Calculated properties

With DFT (PBEsol), we obtain for Ru substituting for Ti in TiS2 in I41/amd (1 in 8) (remark: doubtful) a substitution energy E_sub of 3.18 eV. With PET-OMat-S (machine-learned potential), we obtain for a (110)-oriented Heusler GdCu2In surface (slab thickness = 7.0 Å) a surface energy of 1.05 J m⁻². Calculations on the (10-10) surface of TaIrCo in P63/mmc (3.7 Å film) with DFT (r2SCAN) yield a DOS within ~0.2 eV of E_F of 0.883 states/eV per atom. Calculations on Y substituting for Hf in HfCr2Al5 in C2/m (1 in 4) with DFT (PBEsol) (remark: doubtful) yield a DOS within ~0.4 eV of E_F of 0.600 states/eV per atom, a spin polarisation in the vicinity of the Fermi level of 1.44 %, a total magnetization of the cell of 0.171 μB and a maximum spin magnetic moment on a single atom of 2.054 μB.